Q: What does vdW-DF-cx give for In2Al2Cu2Fe [F222, no. 22]?
A: The D(E) averaged from about 0.4 eV below to about 0.4 eV above EF is 0.560 states/eV per atom, the DOS spin polarization near EF is -50.27 % and the largest on-site spin moment is 1.411 μB.

Q: What does DFT-r2SCAN give for Mo at the Zr position in InFe2Zr2 [P4/mbm, no. 127] (1-in-12 replacement)?
A: The D(E) averaged from about 0.4 eV below to about 0.4 eV above EF is 0.702 states/eV per atom, the DOS spin polarization near EF is -10.29 %, the cell spin magnetic moment is 19.75 μB and the largest on-site spin moment is 2.212 μB.

Q: What does GAM give for vanadium at the Zr position in ZrGe2N4 [Cc, no. 9] (1-in-4 replacement)?
A: The cell spin magnetic moment is 0.999 μB and the largest on-site spin moment is 1.028 μB.

Task: estimate the HISS result for a (100)-oriented MoNaKO2F4 surface [P4/nmm, no. 129] (t_film = 12.0 Å) (remark: doubtful: the cells may differ in a second way, such as a distortion that only some of them made, so their differences needn't come from the stated change).
Answer: calculated electronic band gap 5.36 eV